Q: What does r2SCAN+rVV10 give for the reaction OH* + H2O2 → OOH* + H2O (surface group's replacement) on β-Ga₂O₃(010), hydroxylated, terminal OH 5.8 nm⁻², bridging OH 5.8 nm⁻² (surface supercell of 1.37 nm²)?
A: The length of the new Ga-O bond in the product is 1.90 Å.

Q: What does RPBE ΔSCF on r2SCAN+rVV10 geometries give for an Al atom (bonded to C and 2 Cl, and to Si of the surface) of intact adsorbed AlMeCl2 on bare NiSi(010), in the setting Pnma, whose b is the shortest axis (coverage 0.89 per nm²) (remark: not checked against measurements; the thin slab distorts; the surface is metastable, as it has a lower form; at best metastable, as a reacted form is lower)?
A: The core-level Al 2p3/2 binding-energy shift (relative to Al bonded to C and 2 Cl in gaseous AlMeCl2, after adding the adsorbate-free surface's work function) is -3.31 eV.

Task: estimate the r2SCAN+rVV10 result for a C atom (bonded to H, O and 2 C) of intact adsorbed AlMe2(OiPr) on beta-Si₃N₄ (0001) (clean surface) (coverage 0.67 × 10¹⁴ cm⁻²) (remark: the surface is metastable, as it has a lower form; at best metastable, as a reacted form is lower).
Answer: bond length C-H 1.09 Å, bond length C-O 1.49 Å, bond length C-C 1.51 Å and height above the adsorbate-free surface's top heavy atom 2.2 Å

Q: What does harmonic transition-state theory on RPBE//rev-vdW-DF2 give for the dissociation of adsorbed Al(CH₃CH(CH₂)CH₃)Cl₂ into adsorbed Al(CH₃CH(CH₂)CH₃)Cl and Cl on Al/Ru-terminated RuAl(110)?
A: The log10 of the forward rate constant in s⁻¹ (200 °C) is 10.0, the log10 of the forward rate constant in s⁻¹ (300 °C) is 10.5, the log10 of the forward rate constant in s⁻¹ (400 °C) is 10.9, the log10 of the backward rate constant in s⁻¹ (300 °C, per site at unit coverages) is 11.4 and the log10 of the reaction probability per collision from the gas (300 °C) is -0.2.